r2SCAN+rVV10 run on silver bismuth telluride (AgBiTe2) [P3m1], NSP calculation finished: shear modulus μ = 12 GPa, modulus of elasticity = 33 GPa
r2SCAN run on sodium scandium tungsten oxide (NaScW2O8) [P2] finished: net magnetic moment μ = 0.0 μB/atom
PBE run on NaBaVS4 [Ama2] finished: V/N = 28 Å3/atom
PBE run on Be2C3N6H3(NH2) [P1] finished: net magnetic moment μ = 0.0 μB/atom
r2SCAN run on Fe4TeSe5 [P1] finished: net magnetic moment μ = 0.0 μB/atom
r2SCAN+rVV10 run on Li3SbS4 [I-42m] finished: density = 2.77 g/cm^3, cohesive energy per atom = 3.38 eV per atom
r2SCAN+U fit to orders, Monte Carlo run on LiCoO2 [Pna21], transition: Néel finished: Néel temperature T_N from a fit to the energies of magnetic orderings = 323 K
HSEsol run on strontium calcium indium phosphide (SrCaIn4P4) [P-3m1] finished: calculated band gap E_g = 1.1 eV
r2SCAN run on BaPbSiO6Se [P1] finished: net magnetic moment μ = 0.0 μB/atom
HSE06 run on BiLaOSe2 [P-3m1] finished: calculated min. direct gap = 1.82 eV
r2SCAN+U run on cobalt palladium chloride (CoPd3Cl8) [R-3m] finished: largest local moment = 2.68 Bohr magnetons, volume magnetization μ_0M = 0.00 T, energy change from FM to the most stable non-FM ordering = -3 meV per magnetic atom
r2SCAN+rVV10 run on MnKHO [Cmce] finished: largest local moment = 3.25 Bohr magnetons, volume magnetization μ_0M = 0.00 T, energy change from FM to the most stable non-FM ordering = -402 meV per magnetic atom